| Formula | Space group | Case | Functional | Remark | Result |
|---|---|---|---|---|---|
| LaNi$_{2}$SbC | Cmcm, no. 63 | - | DFT (LDA) | doubtful: it includes the strain energy of another functional's geometry | formation energy -0.3 eV/atom |
| HgZnS$_{2}$ | Pmc2$_{1}$, no. 26 | - | DFT-PBEsol | - | formation energy -0.5 eV/atom |
| ordered PbS0.25Se0.25Te0.5 | P2/m | - | mBJ | - | calculated widest gap near the Fermi level 1.094 eV; calculated gap between filled and empty levels 1.094 eV |
| KAgSiF$_{6}$ | P312, no. 149 | neutral interstitial O (O$_\text{i}$), 27 atoms per supercell, pure elements as reference | rSCAN | doubtful: it includes the strain energy of another functional's geometry | formation energy 1.7 eV |
| Mg$_{2}$Zn$_{3}$S$_{4}$Se | Cm, no. 8 | neutral vacant Zn site (Va$_\text{Zn}$) (next to 3 S and 1 Se), simulation box of 30 atoms | PBEsol+SOC | doubtful: the moment doesn't fit the electron count, so bands are partly filled on this k-mesh | net spin moment of the cell 1.395 μB; largest spin moment on one atom 0.274 μB; largest orbital moment on one atom, in size 0.017 μB |
| Li$_{2}$PtBr$_{6}$ | P-31m, no. 162 | nanosheet, layer count 3 | mBEEF | - | ionization energy 7.6 eV |
| NbMo$_{3}$Se$_{7}$Te | P1, no. 1 | Sc dopant on a Mo site (Sc$_\text{Mo}$) (next to 5 Se and 1 Te), substitution level 1/6 | HSE06+D3(BJ) | - | density of states within about 0.4 eV of the Fermi level 0.379 states/eV per atom |
| MoRuGe(11-20) surface | P-6m2, no. 187 | 8.4 Å thick | PBEsol+DMFT | - | largest lasting moment of a d shell in the paramagnet 0.196 μB; largest instantaneous moment of a d shell 1.827 μB; mass enhancement of the quasiparticles 1.152 |
| IrRhCoCu | P3m1 | - | DFT-PBEsol | - | net magnetic moment 0.7 μB/atom |
| ScPd$_{5}$Te | P4/mmm, no. 123 | neutral interstitial C (C$_\text{i}$), simulation box of 28 atoms | AM05 | - | density of states within about 0.4 eV of the Fermi level 0.463 states/eV per atom |
| pyrochlore Sc$_{2}$Si$_{2}$O$_{7}$ | Fd-3m, no. 227 | - | DFT-PBEsol | - | Poisson's ratio (Hill average) 0.242; longitudinal speed of sound in a polycrystal 10.48 km/s; transverse speed of sound in a polycrystal 6.117 km/s; elastic Debye temperature 966.9 K |
| Cu$_{4}$As(110) surface | I4/m, no. 87 | 12.3 Å thick | HSEsol | doubtful: it includes the strain energy of another functional's geometry | surface energy 1.4 J/m2 |
| Li$_{3}$SbS$_{4}$ | Pmn2$_{1}$, no. 31 | - | PET-OMAD-S (machine-learned potential) | - | volume 21 Å³/atom |
| Sc$_{2}$Pd$_{3}$PtZn$_{3}$ | Cm, no. 8 | - | DFT-PBEsol | - | reflectance at 589 nm 55.61 %; refractive index at 589 nm 2.552; extinction coefficient at 589 nm 3.222; refractive index at 193 nm 1.376; extinction coefficient at 193 nm 2.232 |
| BaSi$_{2}$ | R-3m, no. 166 | Sr dopant on a Ba site (Sr$_\text{Ba}$), substitution level 1/8 | hybrid DFT (HSE06) | - | density of states within about 0.4 eV of the Fermi level 0.203 states/eV per atom |
| PbSn$_{2}$Se$_{2}$Te(11-20) surface | P3m1, no. 156 | 8.6 Å thick | DFT (r2SCAN) | - | electron affinity 3.6 eV |